Simulation summary

HSE06 gives Na2Cd2AsP (P-4m2) (remark: doubtful: it includes the strain energy of another functional's geometry) an E_f of -0.39 eV atom⁻¹.
PET-OMat-S (machine-learned potential) gives PtPd3Ni2Si3 (Amm2) (remark: without LO-TO splitting) an ω_max(Γ) of 382 cm-1.